Calculated properties

A sheet of PuI3 was studied in PBEsol+U, where its ionization energy equals 5.81 eV.

Within PBEsol+D3(BJ), an ultrathin sheet of BiSbTe3 (uniaxial Δa/a0 = +2%, with a the shortest lattice vector) is found to have an ionization energy of 5.15 eV.

Within DFT (LDA), an ultrathin sheet of ordered SnSe0.5Te0.5 (biaxial in-plane strain ε = +1.2%) is found to have an ionization energy of 4.24 eV.

Within PBEsol+D3, an ultrathin sheet of S4Se2Sn3 (biaxial in-plane strain ε = +1.5%) is found to have an ionization energy of 6.27 eV.

Within DFT (LDA), an ultrathin sheet of Bi2Ge2Te5 is found to have an ionization energy of 5.26 eV.

Within HSEsol, a sheet of InSiTe3 is found to have an ionization energy of 5.74 eV.

Within PBEsol+U, an ultrathin sheet of americium oxybromide (AmOBr) is found to have an ionization energy of 6.39 eV.

Within DFT-PBEsol, an ultrathin sheet of ordered W0.5Mo0.5O3 (remark: doubtful) is found to have an ionization energy of 8.82 eV.

Within PBE0@PBE, a sheet of B2NSb (+1.5% biaxial strain in its plane) is found to have an ionization energy of 5.31 eV.

An ultrathin sheet of ordered MoSSe0.5Te0.5 was studied in DFT-HSE06 (remark: doubtful), where its ionization energy equals 6.10 eV.

Within HSE06@PBE, a sheet of CdBr2 is found to have an ionization energy of 8.04 eV.

An ultrathin sheet of ordered W0.5Mo0.5S1.5Te0.5 (biaxial in-plane strain ε = +0.8%) was studied in DFT-PBEsol (remark: doubtful), where its ionization energy equals 5.90 eV.

An ultrathin sheet of zirconium diselenide (ZrSe2) (with the lattice vectors of ZrS2) was studied in DFT-r2SCAN, where its ionization energy equals 5.69 eV.

Within rev-vdW-DF2, a sheet of AlSe (+1% biaxial strain in its plane) is found to have an ionization energy of 6.07 eV.

Within DFT (LDA), an ultrathin sheet of Br2CoCrS2 (uniaxial Δa/a0 = -1%, with a the shortest lattice vector) is found to have an ionization energy of 5.74 eV.

An ultrathin sheet of Bi2Ge2Se5 (biaxial in-plane strain ε = +0.5%) was studied in sX-LDA, where its ionization energy equals 6.10 eV.

Within DFT (LDA), an ultrathin sheet of antimony sulfide (Sb2S3) (uniaxial Δa/a0 = -1.6%, with a the shortest lattice vector) is found to have an ionization energy of 5.58 eV.

A sheet of WS2 was studied in WC, where its ionization energy equals 5.66 eV.

An ultrathin sheet of SeSnTe (biaxial in-plane strain ε = +3%) was studied in SCAN, where its ionization energy equals 5.93 eV.

An ultrathin sheet of ordered Hf0.25Zr0.25Ti0.5Se2 (uniaxially strained in-plane by +1%, normal to a shortest lattice vector) was studied in TASK, where its ionization energy equals 5.70 eV.

Within DFT-r2SCAN, an ultrathin sheet of B3GaN2P2 (uniaxially strained in-plane by +1%, normal to a shortest lattice vector) (remark: doubtful) is found to have an ionization energy of 5.29 eV.

Within BLYP+U, an ultrathin sheet of plutonium tribromide (PuBr3) is found to have an ionization energy of 6.38 eV.

Within DFT-PBEsol, an ultrathin sheet of InSbSiTe4 (with the lattice vectors of InSbGeTe4) (remark: doubtful) is found to have an ionization energy of 4.55 eV.

A sheet of WMo2S6 (+1.5% biaxial strain in its plane) was studied in HISS, where its ionization energy equals 6.49 eV.

An ultrathin sheet of Hg6S3Se2Te (biaxial in-plane strain ε = +1.6%) was studied in DFT (LDA) (remark: doubtful), where its ionization energy equals 5.65 eV.

Within HLE17, an ultrathin sheet of ordered GeSe0.5Te0.5 (biaxial in-plane strain ε = -1.5%) (remark: doubtful) is found to have an ionization energy of 5.19 eV.

An ultrathin sheet of tin(IV) sulfide (SnS2) (biaxial in-plane strain ε = -2.4%) was studied in DFT (LDA), where its ionization energy equals 6.64 eV.

Within HSE06@PBE, an ultrathin sheet of S2Sb2Se (biaxial in-plane strain ε = +1.5%) is found to have an ionization energy of 5.64 eV.

Within HSE06@PBE, an ultrathin sheet of bismuth oxide iodide (BiOI) (biaxial in-plane strain ε = +1.5%) is found to have an ionization energy of 6.96 eV.

An ultrathin sheet of ordered Hf0.75Ti0.25S2 (biaxial in-plane strain ε = +1.5%) was studied in DFT-PBEsol, where its ionization energy equals 6.26 eV.

Within rSCAN, an ultrathin sheet of ordered TiS0.5Se1.5 (with the lattice vectors of Sn2SSe3) (remark: doubtful: the cells may differ in a second way, such as a distortion that only some of them made, so their differences needn't come from the stated change) is found to have an ionization energy of 6.18 eV.

An ultrathin sheet of BiGeSbTe4 (biaxial in-plane strain ε = +1.2%) was studied in SCAN (remark: doubtful), where its ionization energy equals 5.37 eV.